compound & symmetry & system & method & lattice thermal conductivity in its best direction at 300 K by the Boltzmann equation in r2SCAN [W/(m K)] & mean lattice thermal conductivity with one isotope of each element at 300 K by the Boltzmann equation in r2SCAN [W/(m K)] & share of the heat-carrying phonons' scattering that is by four-phonon collisions at 300 K by the Boltzmann equation in r2SCAN [%] & free path beyond which half of the heat is carried at 300 K by the Boltzmann equation in r2SCAN [nm] & lattice thermal conductivity along a at 300 K by the Boltzmann equation in r2SCAN [W/(m K)] & lattice thermal conductivity along b at 300 K by the Boltzmann equation in r2SCAN [W/(m K)] \\
\hline
rhombohedral LaMoN3 & R3c, no. 161 & temperature: 300 & r²SCAN & 5.49 & 5.29 & 4.5 & 19.2 & 5.49 & 5.49 \\
monoclinic Na2InAlSn4 & P2_1, no. 4 & temperature: 300 & r2SCAN+rVV10 & 1.18 & 1.06 & 9.3 & 43.2 & 1.06 & 0.95 \\
InSiAsO6 & P-31c & temperature: 300 & r²SCAN & 21.88 & 20.30 & 3.8 & 79.5 & 21.88 & 21.88 \\
orthorhombic Be2B2O5 & Imm2, no. 44 & temperature: 300 & r²SCAN & 144.42 & 82.33 & 3.0 & 71.2 & 46.08 & 144.42 \\